Computed values

aqueous [MoOCl(OH)2(H2O)2], distorted octahedral, doublet by ωB97M-V/SMD//B3LYP-D4 with no outer waters -> HOMO level -9.104 eV, ε_LUMO (orbital may be diffuse) -0.309 eV, solvation energy from a continuum solvent model -132.1 kJ mol⁻¹, dipole moment μ 10.57 D
[Cr(NH3)3(H2O)3]³⁺(aq), geometry: octahedral, multiplicity: 4 by ωB97M-V/SMD//B3LYP-D4 with no outer waters -> HOMO level -12.135 eV, ε_LUMO (orbital may be diffuse) -0.014 eV, solvation energy from a continuum solvent model -1898.3 kJ mol⁻¹, electric dipole moment μ (centre-of-mass origin) 1.90 D
water-solvated [Sn(HO2)(OH)3(H2O)2] complex, octahedral, singlet, ligand bound by 1 O, protonated at O; ligand, in any protonation state: peroxide by ωB97M-V/SMD//B3LYP-D4 with no outer waters -> HOMO level -10.111 eV, ε_LUMO (orbital may be diffuse) 0.241 eV, solvation energy from a continuum solvent model -176.2 kJ mol⁻¹, dipole moment μ 11.51 D
[Ru(NH3)(H2O)5]³⁺(aq), octahedrally coordinated, doublet spin state by ωB97M-V/SMD//B3LYP-D4 with no outer waters -> HOMO level -10.648 eV, ε_LUMO (orbital may be diffuse) -1.697 eV, solvation energy from a continuum solvent model -1954.7 kJ mol⁻¹, electric dipole moment μ (centre-of-mass origin) 3.99 D
GaBr(H2O)5²⁺ (aq), octahedral coordination, spin singlet by ωB97M-V/SMD//B3LYP-D4 with no outer waters -> HOMO level -10.333 eV, ε_LUMO (orbital may be diffuse) 0.080 eV, solvation energy from a continuum solvent model -1012.2 kJ mol⁻¹, electric dipole moment μ (centre-of-mass origin) 18.12 D
water-solvated [AuI(H2O)] complex, linear coordination, spin singlet by ωB97M-V/SMD//B3LYP-D4 with no outer waters -> HOMO level -8.926 eV, ε_LUMO (orbital may be diffuse) 0.386 eV, solvation energy from a continuum solvent model -74.7 kJ mol⁻¹, dipole moment μ 10.41 D
Ru(C6H5N3)(H2O)5²⁺ (aq), octahedral, singlet, ligand bound by 1 ring N, protonated at ring N; ligand, in any protonation state: benzotriazole by ωB97M-V/SMD//B3LYP-D4 with no outer waters -> HOMO level -8.188 eV, ε_LUMO (orbital may be diffuse) 0.204 eV, solvation energy from a continuum solvent model -809.1 kJ mol⁻¹, electric dipole moment μ (centre-of-mass origin) 8.51 D
aqueous [Co(SO4)(H2O)5], octahedral, quartet, ligand bound by 1 sulfuryl O; ligand, in any protonation state: sulfate by ωB97M-V/SMD//B3LYP-D4 with no outer waters -> HOMO level -9.818 eV, ε_LUMO (orbital may be diffuse) 0.508 eV, solvation energy from a continuum solvent model -350.1 kJ mol⁻¹, dipole moment μ 28.43 D
[Y(C2H5O7P2)(OH)(H2O)6]⁻(aq), dodecahedral, singlet, ligand bound by 1 phosphoryl O, protonated at alcohol O and phosphoryl O; ligand, in any protonation state: 1-hydroxyethane-1,1-diphosphonate by ωB97M-V/SMD//B3LYP-D4 with no outer waters -> HOMO level -9.453 eV, ε_LUMO (orbital may be diffuse) 0.573 eV, solvation energy from a continuum solvent model -549.0 kJ mol⁻¹, electric dipole moment μ (centre-of-mass origin) 31.01 D
aqueous [NiCl(OH)(H2O)4], octahedral, triplet by ωB97M-V/SMD//B3LYP-D4 with no outer waters -> HOMO level -9.236 eV, ε_LUMO (orbital may be diffuse) 0.573 eV, solvation energy from a continuum solvent model -154.2 kJ mol⁻¹, dipole moment μ 2.51 D
aqueous C6H12NO4⁻, singlet, protonated at alcohol O ×2; ligand, in any protonation state: bicinate by ωB97M-V/SMD//B3LYP-D4 with no outer waters -> HOMO level -7.805 eV, ε_LUMO (orbital may be diffuse) 1.123 eV, solvation energy from a continuum solvent model -266.5 kJ mol⁻¹, electric dipole moment μ (centre-of-mass origin) 12.23 D
aqueous [BaF(H2O)7]⁺, distorted dodecahedral, singlet by ωB97M-V/SMD//B3LYP-D4 with no outer waters -> HOMO level -11.262 eV, ε_LUMO (orbital may be diffuse) 0.263 eV, solvation energy from a continuum solvent model -361.5 kJ mol⁻¹, electric dipole moment μ (centre-of-mass origin) 12.58 D